clean Mo(110), ordered monolayer of the carboxylic acid C12H25NO2 (R-COOH → RCOO* + ½ H2, R = 11-aminoundecyl) / BEEF-vdW on rev-vdW-DF2 geometries (remark: this kind of calculation missed its lab check; at one density or more, a carboxylate has bent over, and binds through its carbon too) / surface density that minimises the energy per adsorbed molecule (3.58, 4.09 and 4.77 compared): 3.58 molecules/nm²